## CCC(C)O* → CCCC* + O* on Ru(10-11)
rev-vdW-DF2 results
remark: not checked against measurements
reaction energy at infinite separation of the adsorbed species: -0.50 eV

## nitrogen substituting for oxygen in amorphous InGaZnO4 generated with a cooling rate of 270 K/ps, relative to half a molecule each of N2 and O2, electron chemical potential at the CBM, O site with original nearest neighbours Ga at 1.90, 2.04 Å and In at 2.12, 2.30 Å
DFT-r2SCAN results
remark: a learned potential made the glass; not checked against measurements, and a related check on crystals missed; one site in one model
E_form, charge state +1: 5.15 eV
E_form, charge state -1: 4.27 eV

## Ge (Fd-3m, #227), B substituting for Ge at the 90° Shockley partial, Burgers vector 1/6⟨112⟩, line along ⟨110⟩, glide plane (111), core structure: glide set, with the double-period reconstruction, one defect per 16.1 Å of line
dielectric-dependent r2SCAN hybrid on r2SCAN geometries results
remark: the same calculation in r2SCAN missed its lab check in Si; an electronic state is unsure
defect–dislocation binding energy for q = -1, positive for attraction: 0.37 eV

## gas-phase dissociative electron attachment e⁻ + BMe2(SMe) → BMe(SMe) + CH3⁻
B2GP-PLYP-D3(BJ)//ωB97X-D3(BJ) results
remark: not checked against measurements
reaction threshold energy from thermochemistry at 0 K: 4.27 eV

## alpha-Al2O3, Gd_Al, with 1 × 10²⁰ cm⁻³ of charge-neutral defects
HSE06 (partly with r2SCAN force constants) + T-matrix and Boltzmann transport results
remark: the same calculation in r2SCAN missed its lab check
average inverse phonon lifetime due to defects at 2 THz: 5.9 ns⁻¹
average inverse phonon lifetime due to defects at 3 THz: 310 ns⁻¹
average inverse phonon lifetime due to defects at 4 THz: 390 ns⁻¹
average inverse phonon lifetime due to defects at 6 THz: 130 ns⁻¹
average inverse phonon lifetime due to defects at 8 THz: 150 ns⁻¹
average inverse phonon lifetime due to defects at 12 THz: 180 ns⁻¹

## zinc blende ZnO doped with 25% Mg on the cation sites, relaxed lattice parameters and positions (zero stress), one Zn36Mg12O48 SQS, no configurational averaging
HSE06 on r2SCAN+rVV10 geometries results
remark: not checked against measurements
ΔE vs. wurtzite (B4): 29.4 meV per formula unit

## bulk Ge (Fd-3m) containing Al_Ge defects at a site fraction of 0.463% (2.0×10²⁰ cm⁻³), neutral dopants in a periodic supercell, undoped r2SCAN lattice parameters, without SOC, CBM taken at L
LAK on r2SCAN geometries results
remark: not checked against measurements
distance of EF below the VB edge (undoped host, equal number of holes, jellium countercharge): 0.150 eV

## Al (Fm-3m, #225), pair of substitutional Ti and P atoms on the Al sublattice, 4.66 Å pair in a 108-site cell, parent sites 4.88 Å apart, 2 host atoms common to both first shells
RPBE on rescaled r2SCAN geometries results
remark: the same calculation in r2SCAN missed its lab check on indium's pairs in Cu and Ag; takes r2SCAN's k-mesh correction, which is too large for this functional
pair binding energy (positive when binding is favorable): 0.052 eV

## Ir thermal ALD on Ir(211) with Ir(acac)(CO)2 as the precursor and O2 as the co-reactant, doses: 10 Pa for 2 s then 100 Pa for 10 s, with 5 s purges, acac: acetylacetonate
a mean-field microkinetic model on optB88-vdW//rev-vdW-DF2 (worse than guessing on published processes) results
remark: this model missed its lab check; every site acts as a step edge in the model; the precursor already loosens a ligand as it lands; the model has no sink for the precursor's carbon, so any that stays limits growth; unlimited, CVD-like growth from an endless supply of gas, with solid C favoured
net Ir atom uptake per ALD cycle at 300 °C: 7.9 atoms/nm²

## bare (110) face of NiAl, surface Al atom (bonded to 6 Ni and Al, and to 2 F of the adsorbate; 0.3 Å above the adsorbate-free surface's top heavy atom) beside reacted SF4 (split into S (on Al and Ni), 2 × F (on Al and Ni) and 2 × F (on Al)), adsorbed at an areal density of 1.08/nm²
PBEsol ΔSCF on r2SCAN+rVV10 geometries results
remark: its lab check passed, but had no case like this; its calibration, in a metal, may not carry over; other products may be lower
Fermi-referenced Al 2p3/2 XPS binding energy calibrated to a single measured peak: 73.35 eV

## OH-terminated amorphous HfO2 (6.7 OH nm⁻²), reaction O-H* + Hf(NMe2)4 → O-Hf(NMe2)3* + HNMe2 (Hf(NMe2)4 = tetrakis(dimethylamido)hafnium) at a full inhibitor layer of trimethoxy(propyl)silane (bound by Si(nPr)(OMe)3 + H* → SiC5H13O2* + CH4O; 2.5 per nm²), 1.19 nm² periodic slab model
r2SCAN+rVV10 results
remark: not checked against measurements; one patch of a glass that a learned potential made
reaction energy with the products still adsorbed, referenced to the separated reactants: 0.55 eV
reaction energy from the separated reactants to the separated products: 0.44 eV

## diamond cubic Si (Fd-3m), Ge on Si's site next to Zn on Si's site, charge 0, spin 1, about Cs symmetry, nucleus: Si with 4 Si at 2.36 Å, 3.83 Å from the atom with the most spin, mean of 2 alike
PBEsol on HSE06 geometries results
remark: the ground state is unsure
site spin magnetisation (Voronoi-cell integration): 0.031 electrons